DFT results

crystal; space group; case; theory; result
La2NaS4Tl; No. 10; -; PET-OMat-S (machine-learned potential); "GH 20.30 GPa; VRH Young's modulus 51.85 GPa; Poisson's ratio (Hill) 0.277; aggregate compressional wave velocity VP 3.753 km/s; transverse wave speed cT in a polycrystalline solid 2.083 km/s; Debye temperature from elastic constants 227.2 K"
Co2In2LaY3; No. 8; (001) plane strained biaxially by +1%; PET-OMat-S (machine-learned potential); "total energy per atom referenced to zero strain 1.511 meV/atom; ⟨σ∥⟩ (tension positive) 0.945 GPa"